Calculated properties

Ag$_3$AuInLa (R3m, No. 160)
functional: DFT (r2SCAN)
remark: doubtful: the cell and its end members may not have kept one structure
energy of mixing from LaAg4In and LaAu4In in the F-43m structure: -24.52 meV/atom